{"formula": "Fe5TiO8", "sg": "R-3m", "case": "constrained to the Fe5NiO8 lattice", "xc": "PBE", "nearest-neighbor distance averaged over all atoms [Å]": 1.899, "average Ti-site bond length (6 nearest neighbors) [Å]": 1.966}